ZrNbGa in P63/mmc, (0001) surface by r²SCAN -> surface energy σ 2.1 J/m²
rhombohedral ordered Hg0.5Cd0.5Se0.5S0.5 in R3m, (02-21)-oriented surface by r2SCAN+rVV10 -> surface energy σ 0.5 J/m²
trigonal CuScS2 in P3m1, (10-13)-oriented surface by r2SCAN+rVV10 -> surface energy σ 0.8 J/m²
tetragonal Os2Sn3 in P-4c2, (112)-oriented surface by r²SCAN (remark: may be polar) -> surface energy σ 1.5 J/m²
YWC2 in Pnma, (103) surface by r²SCAN -> surface energy σ 2.0 J/m²
BiGaO4 in Cmmm, (311) surface by r²SCAN -> surface energy σ 0.6 J/m²
monoclinic HgSbP in C2, (13-1)-oriented surface by r2SCAN+rVV10 (remark: perhaps lowered by a distortion) -> surface energy σ 0.5 J/m²
tetragonal Hf2Ga in I4/mcm, (312)-oriented surface by r²SCAN -> surface energy σ 2.0 J/m²